We ran PBEsol on BePbSe4Zn2 (space group P3m1) (remark: doubtful: the gap is so narrow that the bands may be inverted) and found that its orientationally averaged effective hole mass (harmonic average) is 0.417 m0.

When As2La2O2TiZn (space group P-4m2) (on the lattice of La2TiZnSb2O2) is calculated with HSE06, the calculated VBM–CBM gap is 0.00 eV.

When Ba2LuWO6 (space group P4/mmm) (+2% uniaxial strain along [100]) is calculated with MACE-MPA-0 (machine-learned potential), the elastic strain energy is 3.430 meV per atom and the uniaxial normal stress (compression negative) is 3.489 GPa.

We ran HSE06 on Br2Cl2Li2Mg (space group Cmmm) and found that its enthalpy of formation is -1.82 eV/atom.